Calculated properties

1. CaCuSi<sub>2</sub> (P2<sub>1</sub>/m): r²SCAN (ρλ)_max (worst transport axis) 104 ×10⁻¹⁶ Ω m²
2. Ca<sub>4</sub>Ag<sub>2</sub>ZnIn (R-3m): r²SCAN (ρλ)_max (worst transport axis) 17.9 ×10⁻¹⁶ Ω m²
3. ZrFeC (P-62m): r²SCAN (ρλ)_max (worst transport axis) 58.2 ×10⁻¹⁶ Ω m²
4. SrCo<sub>2</sub>Al<sub>3</sub> (Cmcm): r²SCAN (ρλ)_max (worst transport axis) 46.6 ×10⁻¹⁶ Ω m²
5. Hf<sub>2</sub>ZrIr (P4/mmm): r²SCAN (ρλ)_max (worst transport axis) 12.7 ×10⁻¹⁶ Ω m²
6. Sr<sub>3</sub>Ga<sub>8</sub>Al<sub>3</sub> (Immm): r²SCAN (ρλ)_max (worst transport axis) 25.7 ×10⁻¹⁶ Ω m²
7. SrMg2Ag (Cmcm): r²SCAN (ρλ)_max (worst transport axis) 24.4 ×10⁻¹⁶ Ω m²
8. Mg<sub>4</sub>Pd<sub>2</sub>CuAu (R-3m): r²SCAN (ρλ)_max (worst transport axis) 9.15 ×10⁻¹⁶ Ω m²
9. La5Si3N (I4/mcm): r²SCAN (ρλ)_max (worst transport axis) 71.3 ×10⁻¹⁶ Ω m², current spin polarization 55 %
10. Y<sub>2</sub>Pt<sub>6</sub>B (R-3m): r²SCAN (ρλ)_max (worst transport axis) 30.5 ×10⁻¹⁶ Ω m²
11. La<sub>2</sub>Au<sub>3</sub>Al<sub>6</sub> (P-62m): r²SCAN (ρλ)_max (worst transport axis) 36.9 ×10⁻¹⁶ Ω m²
12. CuInTiTe3 (P21/m): r2SCAN+rVV10 (ρλ)_max (worst transport axis) 776 ×10⁻¹⁶ Ω m²